compound  symmetry  case  theory  remark  density of states within about 0.4 eV of the Fermi level [states/eV per atom]  energy relative to the Fm-3m order [meV/atom]
Pt6CuSb  P4/mmm  P4/mmm order with 67% unlike pairs  r2SCAN+SOC  doubtful  0.696  -7.564